Calculated properties

| compound | space group | system | method | remark | result |
|---|---|---|---|---|---|
| VCrH | Cm | (010) surface, 5.8 Å film | DFT (LDA) | doubtful | theoretical energy gap 0.00 eV |
| HfZrWMo<sub>3</sub> | R3m, rhombohedral | V<sub>Mo</sub><sup>×</sup>, 24-atom cell, from the pure elements | DFT-r2SCAN | doubtful: it includes the strain energy of another functional's geometry | formation enthalpy 3.58 eV |
| SiGeO4 | P21 | (100) surface, 13.0 Å film | HSE06@PBE | - | theoretical energy gap 3.38 eV |
| PdSe<sub>2</sub> | Pbca, orthorhombic | V<sub>Se</sub><sup>×</sup>, 24-atom cell | rVV10 | - | near-Fermi-level density of states (DOS, window half-width ≈ 0.4 eV) 0.621 states/eV per atom |
| NaBH<sub>4</sub> | P4<sub>2</sub>/nmc, tetragonal | (0 0 1) surface plane, 14.5 Å film | DFT-HSE06 | - | theoretical minimum direct energy gap 6.929 eV |
| InGaS<sub>2</sub> | P-6m2, hexagonal | V<sub>In</sub><sup>×</sup>, 32-atom cell | PBE+D3(BJ) | doubtful: the moment doesn't fit the electron count, so bands are partly filled on this k-mesh | net μ<sub>spin</sub> per cell 0.563 μ_B; largest atomic spin magnetic moment 0.128 μ_B |
| TaNb<sub>2</sub>MoAl<sub>12</sub> | Pmmm, orthorhombic | - | DFT-r2SCAN | - | near-Fermi-level density of states (DOS, window half-width ≈ 0.4 eV) 0.231 states/eV per atom |
| Sn<sub>2</sub>SSe | R-3m, rhombohedral | (11-20) surface plane, 8.3 Å film | DFT-PBE | doubtful: it includes the strain energy of another functional's geometry | surface energy per unit area 0.13 J/m2 |
| MoTe<sub>2</sub> | - | two-dimensional crystal | DFT (LDA) | - | EA 3.90 eV |
| Ti<sub>2</sub>ZnSi | Pmmm, orthorhombic | (1 1 0) surface plane, 8.9 Å film | DFT-PBEsol | - | E<sub>vac</sub> − E<sub>F</sub> 4.58 eV |
| RuCoAl<sub>2</sub> | P4/mmm, tetragonal | (1 1 0) surface plane, 8.2 Å film | WC | doubtful: it includes the strain energy of another functional's geometry | surface energy per unit area 2.44 J/m2 |
| RuCuAl<sub>2</sub> | P4/mmm, tetragonal | (1 1 0) surface plane, 8.6 Å film | DFT-PBE | doubtful: it includes the strain energy of another functional's geometry | surface energy per unit area 1.53 J/m2 |